Formula & Case & Method & Remark & log10 of the net turnover frequency in s⁻¹ at 250 °C, neglecting competing reactions & log10 of the net turnover frequency in s⁻¹ at 400 °C, neglecting competing reactions & log10 of the net turnover frequency in s⁻¹ at 550 °C, neglecting competing reactions \\
\hline
amorphous SiO2 with 4.1 OH per nm² & reaction WF6 → WF5* + F* at a full inhibitor layer of bis(dimethylamino)dimethylsilane (bound by SiMe2(NMe2)2 + H* → SiC4H12N* + C2H7N; 2.1 per nm²), 1.45 nm² cell, gas at 10 Pa & transition-state theory on r²SCAN+rVV10 & not checked against measurements; a product has no bond to the surface, and might desorb; a surface atom is drawn up, over an unknown barrier; an unconfirmed saddle; one patch of a glass that a learned potential made; the product can fall back, so it assumes a further step that takes 1 s; the slab has a lower form; with estimated vibrations & -11.3 & -9.2 & -9.8 \\